First-principles data

HSE06 hybrid DFT run on MgCd3SeS3 (space group Amm2) finished: formation energy from the elements = -0.96 eV atom⁻¹
r2SCAN+rVV10 run on 2H-tungsten ditelluride, ε_[0001] = +2%, uniaxial finished: wavenumber of the lowest-lying optical phonon at the Brillouin zone centre (negative if imaginary) = 18.39 cm⁻¹, mean phonon thermal conductivity κph at a temperature of 300 K = 17.12 W/m-K, lattice thermal conductivity perpendicular to the c axis at 300 K = 25.05 W/m-K, κL along the c axis at 300 K = 1.267 W/m-K, lattice thermal conductivity (κxx + κyy + κzz)/3 at 300 K with one isotope per element = 17.64 W/m-K
revTPSS run on AlAs6In5 (space group P-4m2) (remark: doubtful: it includes the strain energy of another functional's geometry) finished: formation energy from the elements = -0.21 eV atom⁻¹
DFT (PBEsol) run on Cd2O8Zr3 (space group C2/m) finished: electron effective mass = 0.47 m_e
r2SCAN meta-GGA run on H6K2Pd (space group Fm-3m) finished: electron effective mass = 0.59 m_e
r2SCAN meta-GGA run on CaGaIr2Y (space group Imm2), under +3% shear between [001] and [100] finished: wavenumber of the lowest-lying optical phonon at the Brillouin zone centre (negative if imaginary) = 87.51 cm⁻¹
DFT-LDA run on Mg3S3Se2Zn2 (space group R3m), ε_[1-100] = -2.25%, uniaxial finished: calculated lowest direct bandgap = 1.768 eV
r2SCAN meta-GGA run on Mg4SeTe3 (space group I-42m) finished: calculated bandgap = 2.88 eV
DFT (PBEsol) run on Ag2GeHgSe2Te2 (space group C2) finished: Debye temperature derived from elastic moduli = 158.7 K
r2SCAN meta-GGA run on N2VW (space group P-62m) finished: formation energy from the elements = -0.88 eV atom⁻¹
MACE-MPA-0 (machine-learned potential) run on BaLaNO (space group R3m) finished: wavenumber of the lowest-lying optical phonon at the Brillouin zone centre (negative if imaginary) = 54.03 cm⁻¹
DFT-LDA run on MnS6SnTa (space group P3m1) finished: density of states N(E) averaged over approximately EF ± 0.2 eV = 0.380 states/eV per atom, spin polarization ratio near the Fermi energy = -42.01 %, maximum atom-resolved spin moment = 2.714 Bohr magnetons
DFT-LDA run on Re2TaTi (space group Pmmm) finished: formation energy from the elements = -0.29 eV atom⁻¹
TM run on InIr2Sc (space group Fm-3m) finished: density of states N(E) averaged over approximately EF ± 0.2 eV = 0.173 states/eV per atom, mean magnitude of the group velocity on the Fermi surface = 4.432 10⁵ m/s
r2SCAN+D3(BJ) run on Hf3Se4Te2 (space group P3m1) finished: unit-cell edge length a = 3.820 Å, length of lattice vector c = 19.26 Å, ρ = 7.551 g/cm3, ⟨dNN⟩ = 2.714 Å
DFT-LDA run on LiNOZr (space group Pmmn), cell parameters taken from LiTiNO (remark: doubtful: a control may not isolate what it is meant to, or may not be quite as described) finished: calculated bandgap = 0.69 eV